Calculated properties

| crystal | space group | system | theory | remark | result | experimental value |
|---|---|---|---|---|---|---|
| wurtzite aluminum monophosphide (10-10) | - | 16.7 Å thick film | r2SCAN | - | CBM depth below vacuum 3.81 eV | - |
| trigonal Si3Ge2Sn (11-20) | P3m1, No. 156 | H-terminated 6.1 Å slab | RPBE | - | CBM depth below vacuum 3.09 eV | - |
| tetragonal ordered Sn0.5Ge0.5O2 (110) | I41md, No. 109 | 4.7 Å thick film | PBE+D3 | doubtful: it includes the strain energy of another functional's geometry | E_surf 0.99 J m⁻² | - |
| baddeleyite-type TiO2 | P21/c | (001) surface, 10.0 Å film | MACE-MPA-0+D3(BJ) (machine-learned potential) | doubtful: the cells may differ in a second way, such as a distortion that only some of them made, so their differences needn't come from the stated change | E_surf 0.97 J m⁻² | TiO2 (rutile, P42/mnm): mean surface energy 2.2 J/m² (surface enthalpy) |
| rhombohedral ordered Mg0.5Zn0.125Cd0.375Te | R3m, No. 160 | - | PET-OMat-S (machine-learned potential) | - | heat of formation -0.67 eV per atom | - |
| Ga3AlSb4 | R3m | - | r2SCAN | - | unit cell dimension a 4.349 Å; c lattice constant 42.54 Å | - |
| monoclinic ordered W0.5Mo0.5O3 | Pm, No. 6 | freestanding sheet, N = 2 layers | rVV10 | doubtful | CBM depth below vacuum 6.99 eV | - |
| Ge3C5 | P-43m | - | PBE+SOC | - | theoretical band gap E_g 1.10 eV | - |
| Cs2LiSbBr6 | Amm2 | - | PET-OMat-S (machine-learned potential) | - | V/N 39.0 Å^3/atom | - |
| monoclinic YScTa2O8 | P2, No. 3 | - | r2SCAN | - | unit cell dimension a 4.967 Å; unit-cell edge length b 5.676 Å; c lattice constant 5.190 Å | - |
| cubic ordered CsCd0.5Hg0.5Cl3 | Fm-3m, No. 225 | - | r2SCAN | doubtful: it includes the strain energy of another functional's geometry | heat of formation -1.61 eV per atom | - |
| tetragonal indium monobismuthide (100) | P4/nmm, No. 129 | 12.2 Å thick film | WC | doubtful | density of states within about 0.2 eV of the Fermi energy 0.484 states/eV per atom | - |
| hexagonal AlZr | P-6m2, No. 187 | - | PBE | - | unit cell dimension a 3.067 Å; c lattice constant 4.915 Å; calculated density 4.903 g/cc; ⟨d_NN⟩ 3.029 Å; minimum nearest-neighbour distance 3.029 Å | AlZr (Cmcm): density 5.02 g/cm³ (X-ray density, Guinier X-ray diffraction) |
| hexagonal In2ScAlO6 | P-6m2, No. 187 | neutral vacancy on the Sc sublattice, 40-atom host supercell | PBEsol | - | average outward relaxation of the first-neighbor shell around the defect 0.074 Å; maximum atomic displacement in the host lattice 0.521 Å | - |
| trigonal WTaS3Se | P3m1, No. 156 | neutral S-on-Ta antisite defect (next to 6 S), 36-atom cell, chemical potentials of the pure elements | PET-MAD-S 1.6 (machine-learned potential) | doubtful: it includes the strain energy of another functional's geometry | E_form 5.90 eV | - |
| trigonal Ta2W2CN3 (11-20) | P3m1, No. 156 | 7.3 Å thick film | PBEsol | - | E_surf 3.08 J m⁻² | - |